Relaxed structures from a DFT study of CH2OH adsorbed on Al/Cu-terminated η2-CuAl(001) (axes b < c < a)

They can include metastable forms and reference structures, such as a clean host or a free molecule. Learned potentials proposed many of the starting structures, and made any amorphous part.

A slab (Al60CCu55H3O), relaxed in rev-vdW-DF2 with the first 80 atoms held:
120
Lattice="11.861 0 0 -5.7262 10.3872 0 0 0 27.5" pbc="T T F"
Al 3.222 1.439 6
Cu 5.719 1.651 6.026
Al -0.295 3.516 6
Cu 2.202 3.728 6.026
Al 8.048 5.594 6
Cu -1.315 5.806 6.026
Al 4.531 7.671 6
Cu 7.028 7.883 6.026
Al 1.013 9.749 6
Cu 3.511 9.961 6.026
Al 8.217 1.863 6.053
Al 4.699 3.94 6.053
Al 1.182 6.018 6.053
Al -2.335 8.095 6.053
Al 6.008 10.173 6.053
Cu 1.074 1.818 7.314
Cu 9.417 3.895 7.314
Cu 5.9 5.973 7.314
Cu 2.382 8.05 7.314
Cu -1.135 10.128 7.314
Cu 10.333 1.429 7.399
Cu 6.815 3.507 7.399
Cu 3.298 5.584 7.399
Cu -0.219 7.662 7.399
Cu -3.737 9.739 7.399
Al 5.745 1.694 8.638
Al 2.228 3.772 8.638
Al -1.29 5.849 8.638
Al 7.054 7.926 8.638
Al 3.536 10.004 8.638
Al 2.954 0.985 8.86
Al -0.563 3.063 8.86
Al 7.78 5.14 8.86
Al 4.263 7.217 8.86
Al 0.745 9.295 8.86
Al 0.163 0.276 9.083
Al 8.507 2.353 9.083
Al 4.989 4.431 9.083
Al 1.472 6.508 9.083
Al -2.046 8.586 9.083
Cu 7.436 0.541 10.321
Cu 3.919 2.618 10.321
Cu 0.401 4.696 10.321
Cu -3.116 6.773 10.321
Cu 5.227 8.851 10.321
Cu 4.834 0.152 10.406
Cu 1.317 2.229 10.406
Cu -2.201 4.307 10.406
Cu 6.143 6.384 10.406
Cu 2.625 8.462 10.406
Al 9.552 0.107 11.668
Cu 0.189 0.319 11.694
Al 2.686 0.531 11.72
Al 6.035 2.185 11.668
Cu 8.532 2.397 11.694
Al -0.832 2.608 11.72
Al 2.517 4.262 11.668
Cu 5.015 4.474 11.694
Al 7.512 4.686 11.72
Al -1 6.34 11.668
Cu 1.497 6.551 11.694
Al 3.995 6.763 11.72
Al -4.518 8.417 11.668
Cu -2.02 8.629 11.694
Al 0.477 8.841 11.72
Cu 7.404 0.486 12.982
Cu 3.886 2.564 12.982
Cu 0.369 4.641 12.982
Cu -3.148 6.718 12.982
Cu 5.195 8.796 12.982
Cu 4.802 0.097 13.067
Cu 1.284 2.175 13.067
Cu -2.233 4.252 13.067
Cu 6.111 6.33 13.067
Cu 2.593 8.407 13.067
Al 0.214 0.362 14.305
Al 8.557 2.44 14.305
Al 5.04 4.517 14.305
Al 1.523 6.595 14.305
Al -1.995 8.672 14.305
Al 2.261 3.852 14.526
Al -1.251 5.92 14.534
Al 7.089 7.991 14.538
Al 3.574 10.072 14.526
Al 5.776 1.705 14.587
Al 2.941 1.034 14.733
Al -0.543 3.111 14.748
Al 7.817 5.196 14.736
Al 0.805 9.316 14.748
Al 4.289 7.261 14.758
Cu 4.164 3.007 16.05
Cu 6.724 3.397 15.997
Cu 10.254 1.282 16.062
Cu 3.252 5.423 16.101
Cu -0.307 7.537 16.08
Cu -3.814 9.593 16.079
Cu 7.681 0.994 16.184
Cu 0.659 5.139 16.172
Cu -2.857 7.225 16.19
Cu 5.484 9.267 16.185
Al 0.588 0.989 17.11
Al 8.919 3.076 17.076
Al 1.896 7.228 17.109
Al -1.588 9.374 17.13
Cu 3.049 1.16 17.23
Cu -0.478 3.217 17.245
Cu 7.865 5.281 17.233
Al 2.004 3.379 17.286
Al -1.523 5.465 17.302
Cu 4.356 7.325 17.271
Al 6.792 7.469 17.288
Cu 0.839 9.488 17.256
Al 3.304 9.613 17.301
Al 5.38 4.984 17.402
Al 5.58 1.455 17.572
H 4.064 3.712 18.958
O 5.023 3.952 19.053
C 5.74 2.636 19.242
H 6.778 2.935 19.445
H 5.317 2.211 20.165

A slab (Al60CCu55H3O), relaxed in rev-vdW-DF2 with the first 80 atoms held:
120
Lattice="11.861 0 0 -5.7262 10.3872 0 0 0 27.5" pbc="T T F"
Al 3.222 1.439 6
Cu 5.719 1.651 6.026
Al -0.295 3.516 6
Cu 2.202 3.728 6.026
Al 8.048 5.594 6
Cu -1.315 5.806 6.026
Al 4.531 7.671 6
Cu 7.028 7.883 6.026
Al 1.013 9.749 6
Cu 3.511 9.961 6.026
Al 8.217 1.863 6.053
Al 4.699 3.94 6.053
Al 1.182 6.018 6.053
Al -2.335 8.095 6.053
Al 6.008 10.173 6.053
Cu 1.074 1.818 7.314
Cu 9.417 3.895 7.314
Cu 5.9 5.973 7.314
Cu 2.382 8.05 7.314
Cu -1.135 10.128 7.314
Cu 10.333 1.429 7.399
Cu 6.815 3.507 7.399
Cu 3.298 5.584 7.399
Cu -0.219 7.662 7.399
Cu -3.737 9.739 7.399
Al 5.745 1.694 8.638
Al 2.228 3.772 8.638
Al -1.29 5.849 8.638
Al 7.054 7.926 8.638
Al 3.536 10.004 8.638
Al 2.954 0.985 8.86
Al -0.563 3.063 8.86
Al 7.78 5.14 8.86
Al 4.263 7.217 8.86
Al 0.745 9.295 8.86
Al 0.163 0.276 9.083
Al 8.507 2.353 9.083
Al 4.989 4.431 9.083
Al 1.472 6.508 9.083
Al -2.046 8.586 9.083
Cu 7.436 0.541 10.321
Cu 3.919 2.618 10.321
Cu 0.401 4.696 10.321
Cu -3.116 6.773 10.321
Cu 5.227 8.851 10.321
Cu 4.834 0.152 10.406
Cu 1.317 2.229 10.406
Cu -2.201 4.307 10.406
Cu 6.143 6.384 10.406
Cu 2.625 8.462 10.406
Al 9.552 0.107 11.668
Cu 0.189 0.319 11.694
Al 2.686 0.531 11.72
Al 6.035 2.185 11.668
Cu 8.532 2.397 11.694
Al -0.832 2.608 11.72
Al 2.517 4.262 11.668
Cu 5.015 4.474 11.694
Al 7.512 4.686 11.72
Al -1 6.34 11.668
Cu 1.497 6.551 11.694
Al 3.995 6.763 11.72
Al -4.518 8.417 11.668
Cu -2.02 8.629 11.694
Al 0.477 8.841 11.72
Cu 7.404 0.486 12.982
Cu 3.886 2.564 12.982
Cu 0.369 4.641 12.982
Cu -3.148 6.718 12.982
Cu 5.195 8.796 12.982
Cu 4.802 0.097 13.067
Cu 1.284 2.175 13.067
Cu -2.233 4.252 13.067
Cu 6.111 6.33 13.067
Cu 2.593 8.407 13.067
Al 0.214 0.362 14.305
Al 8.557 2.44 14.305
Al 5.04 4.517 14.305
Al 1.523 6.595 14.305
Al -1.995 8.672 14.305
Al 5.783 1.765 14.528
Al -1.258 5.93 14.522
Al 7.093 7.999 14.537
Al 3.573 10.07 14.534
Al 2.26 3.782 14.585
Al -0.575 3.107 14.722
Al 4.295 7.273 14.733
Al 3.015 1.009 14.753
Al 7.806 5.191 14.757
Al 0.774 9.34 14.763
Cu 3.211 5.47 16
Cu 10.254 1.283 16.073
Cu 6.739 3.362 16.067
Cu 0.649 5.091 16.058
Cu -0.276 7.505 16.093
Cu -3.824 9.619 16.084
Cu 7.69 0.954 16.185
Cu 4.163 3.078 16.197
Cu -2.854 7.219 16.181
Cu 5.487 9.304 16.191
Al 0.619 1.069 17.126
Al 8.935 3.067 17.111
Al 5.407 5.151 17.089
Al -1.623 9.314 17.111
Cu -0.473 3.233 17.208
Cu 4.352 7.357 17.223
Cu 3.042 1.194 17.266
Al 5.514 1.302 17.303
Cu 7.88 5.296 17.258
Al -1.489 5.465 17.291
Al 6.822 7.541 17.303
Cu 0.838 9.393 17.283
Al 3.267 9.535 17.279
Al 1.836 7.03 17.375
Al 2.047 3.567 17.569
O 1.692 6.072 19.085
C 2.209 4.671 19.29
H 3.256 4.765 19.625
H 1.836 6.605 19.89
H 1.602 4.254 20.108

A slab (Al60CCu55H3O), relaxed in rev-vdW-DF2 with the first 80 atoms held:
120
Lattice="11.861 0 0 -5.7262 10.3872 0 0 0 27.5" pbc="T T F"
Al 3.222 1.439 6
Cu 5.719 1.651 6.026
Al -0.295 3.516 6
Cu 2.202 3.728 6.026
Al 8.048 5.594 6
Cu -1.315 5.806 6.026
Al 4.531 7.671 6
Cu 7.028 7.883 6.026
Al 1.013 9.749 6
Cu 3.511 9.961 6.026
Al 8.217 1.863 6.053
Al 4.699 3.94 6.053
Al 1.182 6.018 6.053
Al -2.335 8.095 6.053
Al 6.008 10.173 6.053
Cu 1.074 1.818 7.314
Cu 9.417 3.895 7.314
Cu 5.9 5.973 7.314
Cu 2.382 8.05 7.314
Cu -1.135 10.128 7.314
Cu 10.333 1.429 7.399
Cu 6.815 3.507 7.399
Cu 3.298 5.584 7.399
Cu -0.219 7.662 7.399
Cu -3.737 9.739 7.399
Al 5.745 1.694 8.638
Al 2.228 3.772 8.638
Al -1.29 5.849 8.638
Al 7.054 7.926 8.638
Al 3.536 10.004 8.638
Al 2.954 0.985 8.86
Al -0.563 3.063 8.86
Al 7.78 5.14 8.86
Al 4.263 7.217 8.86
Al 0.745 9.295 8.86
Al 0.163 0.276 9.083
Al 8.507 2.353 9.083
Al 4.989 4.431 9.083
Al 1.472 6.508 9.083
Al -2.046 8.586 9.083
Cu 7.436 0.541 10.321
Cu 3.919 2.618 10.321
Cu 0.401 4.696 10.321
Cu -3.116 6.773 10.321
Cu 5.227 8.851 10.321
Cu 4.834 0.152 10.406
Cu 1.317 2.229 10.406
Cu -2.201 4.307 10.406
Cu 6.143 6.384 10.406
Cu 2.625 8.462 10.406
Al 9.552 0.107 11.668
Cu 0.189 0.319 11.694
Al 2.686 0.531 11.72
Al 6.035 2.185 11.668
Cu 8.532 2.397 11.694
Al -0.832 2.608 11.72
Al 2.517 4.262 11.668
Cu 5.015 4.474 11.694
Al 7.512 4.686 11.72
Al -1 6.34 11.668
Cu 1.497 6.551 11.694
Al 3.995 6.763 11.72
Al -4.518 8.417 11.668
Cu -2.02 8.629 11.694
Al 0.477 8.841 11.72
Cu 7.404 0.486 12.982
Cu 3.886 2.564 12.982
Cu 0.369 4.641 12.982
Cu -3.148 6.718 12.982
Cu 5.195 8.796 12.982
Cu 4.802 0.097 13.067
Cu 1.284 2.175 13.067
Cu -2.233 4.252 13.067
Cu 6.111 6.33 13.067
Cu 2.593 8.407 13.067
Al 0.214 0.362 14.305
Al 8.557 2.44 14.305
Al 5.04 4.517 14.305
Al 1.523 6.595 14.305
Al -1.995 8.672 14.305
Al 5.791 1.76 14.535
Al 2.287 3.842 14.518
Al -1.28 5.908 14.545
Al 7.093 7.994 14.526
Al 3.576 10.067 14.534
Al -0.525 3.084 14.73
Al 0.777 9.345 14.731
Al 2.985 1.031 14.756
Al 7.787 5.203 14.76
Al 4.288 7.261 14.762
Cu -0.27 7.52 16.011
Cu 10.245 1.289 16.072
Cu 6.75 3.372 16.081
Cu 0.628 5.1 16.055
Cu 3.173 5.463 16.099
Cu -3.827 9.596 16.068
Cu 7.707 0.983 16.187
Cu 4.182 3.055 16.175
Cu -2.841 7.205 16.19
Cu 5.462 9.273 16.186
Al 0.579 0.99 17.113
Al 8.968 3.115 17.127
Al 5.411 5.144 17.111
Al -1.619 9.28 17.101
Cu -0.463 3.224 17.226
Cu 0.818 9.437 17.212
Cu 3.044 1.136 17.256
Al 5.519 1.297 17.299
Al 1.988 3.397 17.274
Cu 7.918 5.311 17.279
Cu 4.303 7.336 17.278
Al 6.81 7.528 17.296
Al 3.235 9.51 17.262
Al -1.401 5.566 17.451
Al 1.726 7.038 17.522
O -0.609 6.21 19.117
C 0.875 6.44 19.294
H 1.295 5.495 19.676
H -1.001 5.873 19.946
H 0.953 7.212 20.075
